Calculated properties

- bixbyite In2O3 in Ia-3, Ga on In's site next to interstitial O, charge +1, spin 1/2, on the In site with 6 O at a mean 2.19 Å, about C1 symmetry, nucleus: In with 5 O at 2.07 to 2.20 Å, 2.96 Å from the atom with the most spin: HSE06 hybrid DFT (remark: the isotropic part lacks core polarization) ¹¹⁵In HFC tensor principal value closest to zero -3.98 MHz, intermediate-magnitude principal value of the ¹¹⁵In hyperfine tensor -11.5 MHz, largest-magnitude principal value of the ¹¹⁵In hyperfine tensor -12.3 MHz
- ZnGaInO$_4$ in P2/m, Zn$_\text{Ga}$-W$_\text{In}$ complex, Ga and Zn ordered in rows, charge +1, spin 1/2, on the In site with 6 O at a mean 2.19 Å, about C1 symmetry, nucleus: In with 6 O at 2.14 to 2.31 Å, 3.34 Å from the atom with the most spin, mean of 2 alike: HSE06 hybrid DFT (remark: the isotropic part lacks core polarization) ¹¹⁵In HFC tensor principal value closest to zero 332 MHz, intermediate-magnitude principal value of the ¹¹⁵In hyperfine tensor 333 MHz, largest-magnitude principal value of the ¹¹⁵In hyperfine tensor 348 MHz